DFT results

Calculations on Rh₃₆Ni₂₃HfLa₁₂ (space group P6̄m2) with r2SCAN yield a total magnetic moment per atom of 0.00 Bohr magnetons per atom.